Computed values

rhombohedral YScO₃ (space group R3c) (-0.75% uniaxial strain along [0001]) was studied in mBJ (remark: doubtful), where its CBM effective mass equals 2.34 m₀. monoclinic GaInO₃ (space group Cm) was studied in PBE+D3, where its CBM effective mass equals 0.16 m₀. monoclinic ordered Ge₀.₂₅Si₀.₇₅ (space group Cm) (+2% uniaxial strain along [001]) was studied in SCAN, where its CBM effective mass equals 0.24 m₀. Within DFT-PBEsol, orthorhombic VTaK₂O₆ (space group Amm2) (-2.25% biaxial strain in the (001) plane, other dimensions held) is found to have a CBM effective mass of 0.68 m₀. Within r2SCAN+D3(BJ), monoclinic Bi₆Se₂Te₇ (space group C2/m) is found to have a CBM effective mass of 0.14 m₀. monoclinic ordered Ta₀.₅Nb₀.₅N (space group C2) (-2.4% uniaxial strain along [100]) was studied in DFT-PBE (remark: doubtful), where its CBM effective mass equals 0.48 m₀. Within PBE+D3(BJ), triclinic TaYBr₂Cl₆ (space group P1) (+0.5% uniaxial strain along [001]) is found to have a CBM effective mass of 2.25 m₀. Within DFT-r2SCAN, cubic CSiO₄ (space group F-43m) is found to have a CBM effective mass of 0.66 m₀.